According to RPBE-D3//r2SCAN+rVV10, butanal adsorbed on β-Si3N4(0001) with 6.0 NH2 and 6.0 NH per nm² (coverage 0.67 per nm², reacted: C4H10NO (with NH2 from the surface, on Si)) (remark: not checked against measurements; other products may be lower) has a reactive adsorption energy from the gas (negative if exothermic) of -0.84 eV.
According to HSE06-D3//r2SCAN+rVV10, ZrCp(NMe2)3 adsorbed on bare rutile TiO2(110) (coverage 0.87 per nm², reacted: split into ZrC9H17N2 (on O and Ti) and C2H6N (on Ti), 1 Zr-N bond opened) (remark: not checked against measurements; depends on the slab's thickness; other products may be lower) has a reactive adsorption energy from the gas (negative if exothermic) of -4.65 eV.
At the rev-vdW-DF2//r2SCAN+rVV10 level, Ga(NMe2)3 adsorbed on hydroxylated β-Ga2O3(010), with 5.8 terminal OH and 5.8 bridging OH per nm² (coverage 0.73 per nm², reacted: GaC6H19N3 (with H from the surface, on Ga and O)) (remark: not checked against measurements; counts from the monomer, though the vapour can be largely dimers; other products may be lower) shows a reactive adsorption energy from the gas (negative if exothermic) of -2.32 eV.
At the ωB97M-V//r2SCAN+rVV10 level, Hf(NEt2)4 adsorbed on hydroxylated monoclinic ZrO2(-111), with 4.5 bridging OH per nm² (coverage 0.56 per nm², reacted: HfC16H41N4 (with H from the surface, on O)) (remark: not checked against measurements; other products may be lower) shows a reactive adsorption energy from the gas (negative if exothermic) of -2.19 eV.
According to RPBE-D3//r2SCAN+rVV10, HF on the chlorinated monoclinic HfO₂(-111) slab, terminal Cl at 2.3 nm⁻² and bridging Cl at 6.9 nm⁻² (coverage 0.76 per nm², reacted: split into F (on Hf) and H (on Cl), 1 F-H bond opened) (remark: not checked against measurements; other products may be lower) has a reactive adsorption energy from the gas (negative if exothermic) of -0.63 eV.
According to r2SCAN+rVV10, AlMe2(OiPr) adsorbed on hydroxylated rutile SnO2(110), with 4.7 terminal OH and 4.7 bridging OH per nm² (coverage 0.78 per nm², reacted: AlC5H14O (with H from the surface, on O)) (remark: not checked against measurements; depends on the slab's thickness; counts from the monomer, though the vapour can be largely dimers) has a reactive adsorption energy from the gas (negative if exothermic) of -2.33 eV.
At the HSE06-D3//r2SCAN+rVV10 level, F₂ adsorbed on the clean Cu₂O(111) surface (coverage 0.81 per nm², reacted: split into 2 × F (on Cu), 1 F-F bond opened) (remark: not checked against measurements; the gap nearly closes, so it's sensitive to the cell and method; distant slab atoms move, so it may depend on the cell's size; the surface is metastable, as it has a lower form) shows a reactive adsorption energy from the gas (negative if exothermic) of -5.70 eV.
According to HSE06-D3//r2SCAN+rVV10, N,N'-diisopropyl-N'',N''-dimethylguanidine adsorbed on α-cristobalite SiO2(101) with 4.9 single silanols per nm² (coverage 0.61 per nm², reacted: C9H22N3 (with H from the surface, unbound)) (remark: the same calculation in r2SCAN+rVV10 missed its lab check; other products may be lower) has a reactive adsorption energy from the gas (negative if exothermic) of -1.49 eV.
At the ωB97M-V//r2SCAN+rVV10 level, GaMe3 adsorbed on bare Si0.5Ge0.5(100), with buckled dimers (p(2×2)) (coverage 0.82 per nm², reacted: split into GaC2H6 (on Ge) and CH3 (on Si), 1 Ga-C bond opened) (remark: the same calculation in r2SCAN+rVV10 missed its lab check; one random arrangement of the alloy) shows a reactive adsorption energy from the gas (negative if exothermic) of -2.70 eV.
According to ωB97M-V//r2SCAN+rVV10, Br₂ on the 2×1 Si(100) surface, each dimer half OH- and half H-terminated, with the OH ends all on one side of the row (coverage 0.85 per nm², reacted: split into 2 × Br (on Si), 1 Br-Br bond opened) (remark: not checked against measurements; other products may be lower) has a reactive adsorption energy from the gas (negative if exothermic) of -2.98 eV.
According to r2SCAN+rVV10, hexafluorobutadiene adsorbed on bare TiN(100) (coverage 0.86 per nm², reacted: split into C4F5 (on Ti) and F (on Ti), 1 C-F bond opened) (remark: this method missed its lab check; other products may be lower) has a reactive adsorption energy from the gas (negative if exothermic) of -4.10 eV.
According to vdW-DF2, MoF₆ on p(2×1)-O/Mo(110), 0.5 ML O in threefold hollows (coverage 0.89 per nm², reacted: split into MoF4 (on Mo and O) and 2 × F (on Mo), 2 Mo-F bonds opened) (remark: not checked against measurements; other products may be lower) has a reactive adsorption energy from the gas (negative if exothermic) of -2.19 eV.